crystal	symmetry	theory	mixing enthalpy with respect to F-43m Sc5AgS8 and F-43m Sc5AgSe8 [meV/atom]
Sc5AgSe4S4	Imm2	GGA-PBEsol	2.007